DFT results

1. Zr2Pt2GaBi in I-42d, at 600 K: r2SCAN ω at 50% κph accumulation (100 nm grains) 55 1/cm, ω at 90% κph accumulation (100 nm grains) 106 1/cm
2. 6H-BaTcO3, at a temperature of 300 K: r2SCAN ω at 50% κph accumulation (100 nm grains) 71 1/cm, ω at 90% κph accumulation (100 nm grains) 225 1/cm